{"formula": "Ba3TiO5", "sg": "I4/mcm", "xc": "LDA", "a-axis length [Å]": 7.121, "unit-cell parameter c [Å]": 11.72}
{"formula": "scandium zinc aluminum oxide ScZnAlO₄", "sg": "#160", "case": "(112̄0)-oriented surface, 8.0 Å thick film", "xc": "HSE06", "computed E_g^dir [eV]": 4.857}
{"formula": "Cd5S3Se2", "sg": "R-3m", "case": "(11-20) surface, 4.0 Å film", "xc": "PBE", "average nearest-neighbor distance ⟨d_NN⟩ [Å]": 2.530, "film thickness t from the outermost nuclear positions [Å]": 2.541, "shortest nearest-neighbor distance [Å]": 2.490}
{"formula": "Ge1 O8 Sn2 Zr1", "sg": "#82", "xc": "MACE-MPA-0 (machine-learned potential)", "E_f [eV atom⁻¹]": -2.14}
{"formula": "argutite (GeO₂)", "case": "(110)-oriented surface, 12.5 Å thick film", "xc": "PBE+D3(BJ)", "remark": "doubtful: it includes the strain energy of another functional's geometry", "specific surface energy [J m-2]": 1.26}
{"formula": "wurtzite AlP(101̄0) slab", "case": "16.7 Å thick film", "xc": "PBEsol", "average nearest-neighbor distance ⟨d_NN⟩ [Å]": 2.340, "film thickness t from the outermost nuclear positions [Å]": 14.90, "shortest nearest-neighbor distance [Å]": 2.254}
{"formula": "ordered MoSe₀.₅Te₁.₅", "sg": "#156", "case": "neutral vacancy on the Mo sublattice (VMo) (site 1 of 4), periodic cell with 36 atoms", "xc": "LDA", "remark": "doubtful", "total spin moment per cell [μ_B]": 0.479, "largest on-site spin moment [μ_B]": 0.064}
{"formula": "Al2 As1 Ga1 In1 P3", "sg": "#8", "xc": "PBE", "mean separation ⟨d⟩ between indium and its 4 closest neighbors [Å]": 2.560, "mean separation ⟨d⟩ between aluminum and its 4 closest neighbors [Å]": 2.423}
{"formula": "B2 C2 Lu1", "sg": "#127", "xc": "r²SCAN", "E_f [eV atom⁻¹]": -0.53}
{"formula": "MgZnBr4", "sg": "P2/m", "case": "sheet, 2 layers", "xc": "HSE06+D3(BJ)", "electron affinity (EA) [eV]": 3.21}
{"formula": "ordered Al₀.₇₅Ga₀.₂₅Te", "case": "2D sheet", "xc": "r²SCAN", "average nearest-neighbor distance ⟨d_NN⟩ [Å]": 2.587, "vertical distance between the top and bottom atoms [Å]": 3.588, "a-axis length [Å]": 5.459, "lattice constant b [Å]": 7.955, "mean separation ⟨d⟩ between aluminum and its 4 closest neighbors [Å]": 2.640, "mean separation ⟨d⟩ between gallium and its 4 closest neighbors [Å]": 2.670}
{"formula": "Na4PdPtAs4", "sg": "C2/m", "case": "(100) surface, 6.8 Å film", "xc": "PW91", "remark": "doubtful", "mean density of states in a window of roughly ±0.2 eV centred on E_F [states/eV per atom]": 0.113}
{"formula": "TiBr3", "sg": "R-3", "case": "sheet, 1 layer", "xc": "LDA", "remark": "doubtful: it includes the strain energy of another functional's geometry", "E_f [eV atom⁻¹]": -1.51}
{"formula": "chalcopyrite ZnSiAs₂", "case": "Al-on-Si substitution (AlSi), on 1 of 8 sublattice sites", "xc": "PET-OMAD-S (machine-learned potential)", "ΔE_sub [eV]": -0.25}
{"formula": "niobium tungsten sulfide NbWS₄", "sg": "#8", "case": "2D sheet, 1 monolayer", "xc": "PBE+D3(BJ)", "cleavage energy E_cl [J m-2]": 0.59}
{"formula": "Au-Cd compound AuCd₃", "sg": "#221", "case": "Pt-on-Au substitution (PtAu), on 1 of 8 sublattice sites", "xc": "rev-vdW-DF2", "mean density of states in a window of roughly ±0.4 eV centred on E_F [states/eV per atom]": 0.277}
{"formula": "potassium palladium oxide KPd₂O₃", "sg": "#166", "case": "neutral vacancy on the K sublattice (VK), 24 atoms per supercell, pure elements as reference", "xc": "PBE", "remark": "doubtful: it includes the strain energy of another functional's geometry", "formation energy E_f [eV]": 2.74}
{"formula": "lutetium yttrium nitride Lu₂YN₃", "sg": "#71", "case": "neutral Y antisite on the Lu site (YLu), periodic cell with 30 atoms", "xc": "HSEsol", "computed width of the largest electronic gap close to E_F [eV]": 0.893, "computed HOMO-LUMO gap [eV]": 0.893}
{"formula": "Mo4 S3 Se4 Te1", "sg": "#6", "case": "P-on-Se substitution (PSe) (site 4 of 4), on 1 of 8 sublattice sites", "xc": "r²SCAN+D3(BJ)", "a-axis length [Å]": 5.677, "lattice constant b [Å]": 3.282, "unit-cell parameter c [Å]": 12.71, "mean distance between the dopant and its 3 nearest neighbours [Å]": 2.408, "relative change in volume per atom [%]": -1.407}
{"formula": "ordered Sb₂S₁.₅Te₁.₅", "sg": "#12", "xc": "PW91", "computed E_g^dir [eV]": 0.333}
{"formula": "ordered Hf₀.₂₅Zr₀.₇₅N", "sg": "#65", "case": "P-on-N substitution (PN) (next to 2 Hf and 4 Zr), doped with 12.5% phosphorus", "xc": "r²SCAN", "mean density of states in a window of roughly ±0.4 eV centred on E_F [states/eV per atom]": 0.293}
{"formula": "Sb2Te3", "sg": "Pnma", "case": "sheet, 1 layer", "xc": "PBE+D3(BJ)", "m_e* [m_e]": 0.11}
{"formula": "ordered Zr₀.₅Ti₀.₅O₂", "sg": "#13", "xc": "PBEsol", "E_f [eV atom⁻¹]": -3.31, "measured": "ZrTiO4 (Pbcn): formation enthalpy -2024.1 kJ/mol (298 K)"}
{"formula": "Ni-Fe compound NiFe", "sg": "#166", "case": "(101̄0)-oriented surface, 5.7 Å thick film", "xc": "LDA", "remark": "doubtful: it includes the strain energy of another functional's geometry", "specific surface energy [J m-2]": 3.21}